{"formula": "(1 1 0) La2IrPd surface", "sg": "P4/mmm", "case": "7.6 Å thick layer", "xc": "BLYP", "near-Fermi-level density of states (DOS, window half-width ≈ 0.2 eV) [states/eV per atom]": 0.565}
{"formula": "Ti2TaW2Mo4", "sg": "C2/m", "case": "(100) surface, 12.7 Å film", "xc": "DFT-LDA", "near-Fermi-level density of states (DOS, window half-width ≈ 0.2 eV) [states/eV per atom]": 0.898}
{"formula": "(1 0 1) Ta3Mo2Fe surface", "sg": "P4/mmm", "case": "9.0 Å thick layer", "xc": "HSE06 hybrid DFT", "near-Fermi-level density of states (DOS, window half-width ≈ 0.2 eV) [states/eV per atom]": 0.520, "spin polarisation near the Fermi level [%]": -6.78, "largest atomic spin magnetic moment [μ_B]": 2.783}
{"formula": "(1 1 0) Fe8Ga surface", "sg": "I4/mmm", "case": "17.9 Å thick layer", "xc": "r2SCAN meta-GGA", "near-Fermi-level density of states (DOS, window half-width ≈ 0.2 eV) [states/eV per atom]": 0.616, "spin polarisation near the Fermi level [%]": -50.62, "largest atomic spin magnetic moment [μ_B]": 2.995}
{"formula": "Ti5Ru3", "sg": "P4/mmm", "xc": "r2SCAN meta-GGA", "near-Fermi-level density of states (DOS, window half-width ≈ 0.2 eV) [states/eV per atom]": 0.678}
{"formula": "NbSn", "sg": "Cmcm", "case": "(001) surface, 4.4 Å film", "xc": "r2SCAN+D3(BJ)", "near-Fermi-level density of states (DOS, window half-width ≈ 0.2 eV) [states/eV per atom]": 0.947}
{"formula": "NbRh2Al", "case": "(110)-cut slab, about 8 Å thick, with tin in place of the outermost aluminum", "xc": "BEEF-vdW", "near-Fermi-level density of states (DOS, window half-width ≈ 0.2 eV) [states/eV per atom]": 0.758}
{"formula": "(1 0 0) Ta4Ru surface", "sg": "I4/m", "case": "10.8 Å thick layer", "xc": "DFT (PBEsol)", "near-Fermi-level density of states (DOS, window half-width ≈ 0.2 eV) [states/eV per atom]": 0.729}
{"formula": "V4N3", "case": "(100) film, about 8 Å thick, with Fe for the outermost V", "xc": "DFT (PBEsol)", "near-Fermi-level density of states (DOS, window half-width ≈ 0.2 eV) [states/eV per atom]": 0.752, "spin polarisation near the Fermi level [%]": -27.15, "largest atomic spin magnetic moment [μ_B]": 2.258}
{"formula": "(1 0 0) Ti4Nb4Zn surface", "sg": "I4/mmm", "case": "9.4 Å thick layer", "xc": "BEEF-vdW", "near-Fermi-level density of states (DOS, window half-width ≈ 0.2 eV) [states/eV per atom]": 1.370}
{"formula": "(1 0 0) Mg2Rh2Si surface", "sg": "P4/mbm", "case": "12.1 Å thick layer", "xc": "HSE06 hybrid DFT", "near-Fermi-level density of states (DOS, window half-width ≈ 0.2 eV) [states/eV per atom]": 0.438}
{"formula": "(1 1 0) Mg4MnPd5 surface", "sg": "P4/mmm", "case": "8.5 Å thick layer", "xc": "HSE06 hybrid DFT", "remark": "not the ground state; doubtful", "near-Fermi-level density of states (DOS, window half-width ≈ 0.2 eV) [states/eV per atom]": 0.301}